formula & symmetry & system & theory & remark & electron effective mass [m_e] \\
\hline
WMo$_3$O$_{12}$ & Cm, No. 8 & (001) biaxial strain, ε = +3% & DFT (LDA) & doubtful & 1.35 \\
InScBr$_6$ & Fm$\bar{3}$m, No. 225 & - & DFT-PBEsol & - & 0.22 \\
CClN & I4mm & - & optB88-vdW & doubtful & 1.28 \\
C18H12IN3O3 & P-1 & - & r²SCAN+D3(BJ) & - & 6.09 \\
C$_7$H$_5$IO$_2$ & P2$_1$, No. 4 & at 1.5 GPa & rVV10 & doubtful & 2.50 \\
Sn$_3$S$_2$Se$_4$ & P3m1, No. 156 & - & rev-vdW-DF2 & - & 0.30 \\
CaSrSe$_4$ & P4/nbm, No. 125 & - & DFT-r2SCAN & - & 0.43 \\
Lu3Cu3SeS5 & P31m & - & DFT-r2SCAN & - & 0.73 \\
AlMg$_2$LiSe$_4$ & I$\bar{4}$, No. 82 & - & HSE12+SOC & - & 0.22 \\
O & Pnnm, No. 58 & - & rev-vdW-DF2 & - & 2.43 \\
C$_4$Br$_4$S$_3$ & P$\bar{1}$, No. 2 & at 1 GPa & GLLB-SC & doubtful & 1.59 \\
CdSiP2 & I-42d & -1.6% uniaxial strain along [110] & DFT-r2SCAN & - & 0.34 \\
SnCd$_2$SiP$_4$ & I$\bar{4}$, No. 82 & - & GLLB-SC & - & 0.14 \\
BaPb2Te3 & P-3m1 & -1% biaxial strain in the (0001) plane & GLLB-SC & - & 0.22 \\
C$_{20}$H$_8$S$_2$ & P2$_1$/c, No. 14 & at 4 GPa & rVV10 & - & 2.73 \\
BeCd$_5$S$_3$Se$_3$ & P3m1, No. 156 & - & DFT-PBEsol & - & 0.11 \\